First-principles data

| formula | space group | functional | colour CIELAB (L*) | colour CIELAB (a*) | colour CIELAB (b*) | colour CIELAB (C*) |
|---|---|---|---|---|---|---|
| SmOs2 | P6_3/mmc, no. 194 | r²SCAN | 83 | 3 | 2 | 4 |
| AuInSn | P-1, no. 2 | r²SCAN | 88 | 1 | 0.00 | 1 |
| CuAu6Ga2 | C2/m, no. 12 | r²SCAN | 88 | 0.00 | 8 | 8 |
| ZnPdRh2O6 | Cmmm, no. 65 | r²SCAN | 62 | -6 | -4 | 7 |